Calculated properties

Formula	Space group	Case	Functional	Calculated E_g (direct) [eV]
Mg2ZnO3	I4/mmm	-0.8% uniaxial strain along [001]	HSEsol	5.130